Computed values

Task: estimate the PBEsol ΔSCF on r2SCAN+rVV10 geometries result for an F atom (bonded to Ti of the surface) of reacted HF (split into F (on Ti) and H (on Ti)) on clean TiN(100) (adsorbed at an areal density of 0.86/nm²) (remark: its lab check passed, but had no case like this; other products may be lower).
Answer: Fermi-referenced F 1s XPS binding energy calibrated to a single measured peak 683.94 eV

Q: What does DFT (r2SCAN) give for an O vacancy (charge +1; the missing O was bonded to 1 In, 1 Ga and 2 Zn; nearest metals Ga at 1.9 Å, Zn at 1.9 Å, In at 2.1 Å, Zn at 2.4 Å and In at 3.3 Å) in a-InGaZnO (In:Ga:Zn = 1:1:2) (remark: not checked against measurements; a learned potential made the glass; it may ionize in a larger cell; this form is never the stable one in HSE06)?
A: The standard deviation of the full EPR spectrum due to In, Ga and H hyperfine splittings is 45.8 mT, the second-moment width √M_2 of the full In, Ga and H ESR hyperfine envelope omitting the nucleus with the largest share of M_2 is 21.8 mT and the participation ratio (PR) of the spin density as a fraction of a roughly 160-atom cell is 0.067.

Q: What does r2SCAN ΔSCF give for an O atom (of a hydroxyl; neighbours Zn at 1.99 Å (which has 4 O), Zn at 2.04 Å (4 O), Zn at 2.06 Å (4 O); H at 0.969 Å; 0.97 Å from the defect) at interstitial H (charge -1; as a hydroxyl; nearest metals Zn at 2.5 Å, Zn at 2.5 Å, In at 2.5 Å, Zn at 2.6 Å and Zn at 2.8 Å) in amorphous InZnO_x (In/Zn = 1/2) (remark: a learned potential made the glass; metals trap two of the electrons, and in HSE06 such forms are almost never as stable as charge +1; without the cell's charged background, about 0.2 eV higher per unit of positive charge)?
A: The O 1s XPS binding energy shift vs. the mean over O atoms in the defect-free film is 2.10 eV.

Task: estimate the DFT (r2SCAN) result for Mn at an interstitial site in diamond cubic Si (ground-state structure at each charge state q).
Answer: relaxation volume in charge state +2 with the Fermi level at the valence band maximum 9.0 Å3, defect relaxation volume in charge state +2 at E_F = E_CBM 3.3 Å3, sensitivity of the defect formation energy to biaxial tensile strain in the (001) plane, charge state +2, electron chemical potential at the VBM -69 meV/% and strain coefficient of the formation energy for uniaxial stress along [110], tension positive, charge state q = +2, E_F = VBM -32 meV/%

Q: What does r2SCAN on r2SCAN+rVV10 geometries give for the reaction Si-N + HF → Si-F + H-N of one molecule with one Si-N bond in amorphous hydrogenated silicon-rich nitride (SiN:H) with 13 atomic percent hydrogen (simulation cell Si52N56H16) (at one 1.79 Å bond picked for a low product, with the attacked Si bonded to 3 N and 1 Si, and the leaving N to 3 Si at angles of 111° and 128° to the bond) (remark: not checked against measurements; the glass is a bond-switching model)?
A: The relative energy ΔE of the reactant complex (free gas + empty glass = 0) is -0.11 eV.

Task: estimate the scalar-relativistic CCSD(T) result for a free pair of neutral copper and zirconium atoms (most stable electronic state found, E = 0 for the dissociated atoms) (remark: not checked against measurements; less sure, as one determinant describes the pair poorly).
Answer: interatomic potential at 1 Å 114.5 eV, interatomic potential at 1.1 Å 71.53 eV, interatomic potential at 1.2 Å 44.81 eV, interatomic potential at 1.3 Å 28.01 eV, interatomic potential at 1.4 Å 17.45 eV and interatomic potential at 1.5 Å 10.81 eV

Task: estimate the HSE06 ΔSCF result for a Si atom (bonded to 3 C at 1.88 to 1.97 Å and 1 Si at 2.44 Å; 1.9 Å from the defect's centre; 2.4 Å into the 4H-SiC from the interface) at a C vacancy (charge -2; 3.8 Å into the 4H-SiC from the interface) in a stack of 4H-SiC(11-20) with an overlayer of SiO2 (remark: atoms' shifts narrowly missed their lab check; one small model of the interface; the frozen core made Si's shifts 12% too large in test molecules).
Answer: Si 2p BE shift (reference: mean peak position inside defect-free 4H-SiC) -1.83 eV

Task: estimate the ωB97M-V//ωB97X-D3(BJ) result for gaseous Co(CO)⁺ (cation of: carbonylcobalt).
Answer: multiplicity of the most stable spin state 3